Computed values

With r²SCAN0, we obtain for ZnCdTe2 (space group P-4m2, #115) (remark: doubtful: it includes the strain energy of another functional's geometry) an enthalpy of mixing ΔH_mix from the F-43m end members CdTe and ZnTe of 11.06 meV/atom.